crystal, space group, system, theory, result
rock salt ZrC, Fm-3m, -, r2SCAN+rVV10, net magnetic moment μ 0.00 μ_B/atom
inverse spinel CuGa2O4, Imma, -, r2SCAN+U+rVV10, net magnetic moment μ 0.00 μ_B/atom
Ca2Rh3Si, R-3m, (01-12) facet, r2SCAN, specific surface energy 1.35 J/m²
ordered Ba0.125Ca0.875NbF6, P1, -, r2SCAN, calculated density 2.93 g/cm³; decomposition energy (negative if stable) 43 meV atom⁻¹; E_coh per atom 5.34 eV/atom
TiNb10VB24, P-6m2, -, r2SCAN, calculated density 6.55 g/cm³; decomposition energy (negative if stable) 8 meV atom⁻¹; E_coh per atom 6.96 eV/atom; electronic DOS g(EF) 0.34 per eV per atom
Bi2NiO4, P2_1/c, -, r2SCAN+rVV10, bulk modulus B0 56 GPa
LiMgMnIn12Al2As16, Fmm2, -, r2SCAN+rVV10, calculated density 5.19 g/cm³; decomposition energy (negative if stable) 43 meV atom⁻¹; E_coh per atom 3.28 eV/atom; electronic DOS g(EF) 0.10 per eV per atom
Pb2PtSn3O12, P2/c, -, r2SCAN+rVV10, formation energy -1.41 eV/atom